Simulation summary

Within r2SCAN, He interstitial migration in cubic ZrN (Fm-3m) (at the top of the highest barrier on the 3D diffusion pathway, 2 Zr and 2 N neighboring He) is found to have a shortest He-Zr interatomic distance of 1.86 Å, a shortest He-N interatomic distance of 1.88 Å, a separation of the helium atom from the closest ideal He-neighboring nitrogen lattice site of 1.62 Å and a He jump distance of 2.29 Å.